cyclo[CCCH2CCHCHCHCH] adsorbed on Al/Cu-terminated θ-CuAl2(101) by rev-vdW-DF2 -> shortest interfacial C–Al bond, adsorbate C to surface Al 1.97 Å, shortest interfacial C–Cu bond, adsorbate C to surface Cu 2.18 Å, longest carbon-carbon bond length in the adsorbate 1.52 Å
polar Pca2₁ phase of HfO$_{2}$ with 6.25 cat.% Mg and compensating vacancies on 3.12% of O sites, (111) growth plane, -2% biaxial strain, disorder represented by a single quasi-random Hf$_{30}$Mg$_{2}$O$_{62}$ supercell by r2SCAN+rVV10 -> mean q$_{B}$(Mg) 1.77 e, mean q$_{B}$(Hf) 2.72 e, mean q$_{B}$(O) -1.37 e